Simulation summary

| crystal | case | theory | remark | Gibbs energy of the third intermediate relative to the separated reactants (adduct, 25 °C) [kJ/mol] | Gibbs energy of the fourth transition state relative to the separated reactants (Si-N breaks, 25 °C) [kJ/mol] | Gibbs energy of the product complex relative to the separated reactants (25 °C) [kJ/mol] |
|---|---|---|---|---|---|---|
| aqueous-phase attack of the HF2⁻ ion that cleaves the Si–N bond of SiF3-N(SiH3)2 (a cluster representing silicon nitride) | with 4 extra explicit water molecules and 1 M etchant, via an associative route | PBE0-D3(BJ)/SMD//B3LYP-D4 | this method missed its lab check | -49.7 | -46.5 | -64.5 |